HSE06 ΔSCF on r²SCAN+rVV10 geometries run on fully CH3-functionalized Si(111), one CH3 per top-layer atom, surface Si atom (bonded to 3 Si, and to O of the adsorbate; 2.0 Å below the adsorbate-free surface's top heavy atom) beside reacted CO2 (turned into C2H3O2 (with CH3 from the slab, on Si)), coverage = 0.87/nm2 (remark: other products may be lower) finished: Si 2p3/2 binding energy (referenced to the vacuum level of the adsorbate-free surface, calibrated to one measured line) = 104.24 eV, Si 2p3/2 core-level shift with respect to the substrate line = 1.09 eV
PBEsol ΔSCF on r²SCAN+rVV10 geometries run on dried amorphous SiO2, with strained, exposed Si and 1.4 free OH per nm², surface Si atom (bonded to 4 O, and to O of the adsorbate; 1.5 Å below the adsorbate-free surface's top heavy atom) beside intact adsorbed tBuCOOH, coverage 0.69 per nm² (remark: its lab check passed, but had no case like this; one small patch, and a learned potential made the glass; the surface is metastable, as it has a lower form; at best metastable, as a reacted form is lower) finished: Si 2p3/2 binding energy (referenced to the vacuum level of the adsorbate-free surface, calibrated to one measured line) = 109.33 eV, Si 2p3/2 core-level shift with respect to the substrate line = 0.76 eV